First-principles data

crystal  space group  case  method  remark  formation energy [eV]
BaAu3Si  C2/m  neutral Si-on-Au antisite (8-fold site), 30-atom cell, from the pure elements  HSE06 hybrid DFT  doubtful: it includes the strain energy of another functional's geometry  1.21
titanium aluminide  I41/amd, no. 141  neutral titanium-on-aluminum antisite (Ti_Al), in the titanium-rich limit, using a cell of 36 atoms  GGA-PBEsol  -  0.09
Cd4Zn2Se5Te  Cm, no. 8  neutral hydrogen interstitial (H_i), supercell size: 36 atoms, reference: pure elements  HSE06 hybrid DFT  doubtful: it includes the strain energy of another functional's geometry  2.46
Ta2NbMoSe8  Imm2, no. 44  neutral tantalum interstitial (Ta_i), supercell size: 24 atoms, reference: pure elements  SevenNet-0 (machine-learned potential)  doubtful: it includes the strain energy of another functional's geometry  0.21
HfZrNb2Sn2  I4mm, no. 107  neutral missing hafnium atom (v_Hf), supercell size: 30 atoms, reference: pure elements  r²SCAN+SOC  doubtful: it includes the strain energy of another functional's geometry  2.83
La5CSe4  I4  neutral La interstitial, 40-atom cell, from the pure elements  GGA-PBEsol  -  2.76
FeCo2Ga4  I4/mmm  neutral Fe-on-Ga antisite, 28-atom cell, from the pure elements  r2SCAN meta-GGA  doubtful  0.89
BaPtAl6  P4/mmm, no. 123  neutral aluminum-on-platinum antisite (Al_Pt), supercell size: 32 atoms, reference: pure elements  MACE-MPA-0 (machine-learned potential)  -  2.97
BeInAlSe4  I-4  neutral Al-on-In antisite, 56-atom cell, from the pure elements  r²SCAN+SOC  doubtful: it includes the strain energy of another functional's geometry  -0.71
In5Al2PAs6  I-4m2, no. 119  neutral indium interstitial (In_i), supercell size: 28 atoms, reference: pure elements  HSE06 hybrid DFT  doubtful: it includes the strain energy of another functional's geometry  3.18
TaW5Mo6  Immm, no. 71  neutral missing tungsten atom (v_W) (site 1 of 3), supercell size: 24 atoms, reference: pure elements  r2SCAN meta-GGA  -  3.99
CdZnO2  Cmmm  neutral O vacancy (next to 2 Cd and 2 Zn), 32-atom cell, from the pure elements  HSE06 hybrid DFT  doubtful: it includes the strain energy of another functional's geometry  2.73
Cr2NbMoN4  P3m1, no. 156  neutral nitrogen interstitial (N_i), supercell size: 32 atoms, reference: pure elements  vdW-DF2  doubtful: it includes the strain energy of another functional's geometry  3.86
strontium orthogermanate  I4/mmm, no. 139  neutral missing oxygen atom (v_O) (next to 2 Ge), supercell size: 35 atoms, reference: pure elements  HSE06 hybrid DFT  -  4.88
CaScCuS2Te  Cmcm, no. 63  neutral tellurium-on-copper antisite (Te_Cu), supercell size: 36 atoms, reference: pure elements  GGA-PBEsol  doubtful: the cell, or its vacuum, may be too small for this result  3.39
Sr2CaCu2  P4/mbm, no. 127  neutral missing calcium atom (v_Ca), supercell size: 30 atoms, reference: pure elements  HSE06 hybrid DFT  doubtful: it includes the strain energy of another functional's geometry  0.57
Sr3Pd4Sb4  Pmmm  neutral Sb-on-Pd antisite (site 2 of 3), 33-atom cell, from the pure elements  PET-OMat-S (machine-learned potential)  -  1.32
ScInGaN3  C2/m, no. 12  neutral missing nitrogen atom (v_N) (next to 3 Ga, 1 In and 2 Sc), supercell size: 24 atoms, reference: pure elements  GGA-PBEsol  -  2.37
Hf2TiTe6  -  neutral missing tellurium atom (v_Te) (next to 3 Hf) in a sheet, supercell size: 27 atoms, reference: pure elements  SOGGA  doubtful: it includes the strain energy of another functional's geometry  2.45
Ti4C2SbP  P-6m2, no. 187  neutral missing phosphorus atom (v_P), supercell size: 32 atoms, reference: pure elements  r2SCAN meta-GGA  -  2.66
Ba3RuCu2O9  P-3m1, no. 164  neutral ruthenium-on-copper antisite (Ru_Cu), supercell size: 30 atoms, reference: pure elements  GGA-PBEsol  doubtful  -2.76
Y4O  Pm-3m, no. 221  neutral missing yttrium atom (v_Y) (14-fold site), in the yttrium-rich limit, using a cell of 35 atoms  HSE06 hybrid DFT  doubtful: it includes the strain energy of another functional's geometry  1.15
Ba2SeH2  P-3m1  neutral H vacancy, 30-atom cell, from the pure elements  r2SCAN meta-GGA  -  1.12
V12RuGe3  Pmmm, no. 47  neutral vanadium-on-germanium antisite (site 1 of 2), supercell size: 32 atoms, reference: pure elements  vdW-DF-C09  doubtful: it includes the strain energy of another functional's geometry  1.30
Mg2RuPt9  P4/mmm, no. 123  neutral missing platinum atom (v_Pt) (site 3 of 4), supercell size: 24 atoms, reference: pure elements  GGA-PBEsol  -  1.83
Mo7Cr  R-3m, no. 166  neutral missing molybdenum atom (v_Mo) (site 1 of 3), in the chromium-rich limit, using a cell of 32 atoms  GGA-PBEsol  doubtful  3.02
Ta2Ru5Al3  P-1  neutral Ru vacancy (site 2 of 3), 30-atom cell, from the pure elements  r2SCAN meta-GGA  -  2.82
Sc3Pt2Au  P4/mmm, no. 123  neutral gold-on-scandium antisite (Au_Sc) (8-fold site), supercell size: 24 atoms, reference: pure elements  MACE-MPA-0 (machine-learned potential)  -  1.41
ordered GaAs0.5Sb0.5  P1, no. 1  neutral missing antimony atom (v_Sb) (site 4 of 4), supercell size: 48 atoms, reference: pure elements  optB88-vdW  doubtful: it includes the strain energy of another functional's geometry  1.34
Ti2WAl  Fm-3m, no. 225  neutral tungsten-on-aluminum antisite (W_Al), supercell size: 32 atoms, reference: pure elements  r²SCAN+SOC  -  1.65
Hg2Zn2Se3Te  P-4m2, no. 115  neutral zinc-on-selenium antisite (Zn_Se) (next to 4 Zn), supercell size: 32 atoms, reference: pure elements  HSE06 hybrid DFT  doubtful: it includes the strain energy of another functional's geometry  4.51
Pb4Sn3Se2Te5  Cm  neutral Te vacancy (site 5 of 5), 42-atom cell, from the pure elements  DFT-LDA  -  2.22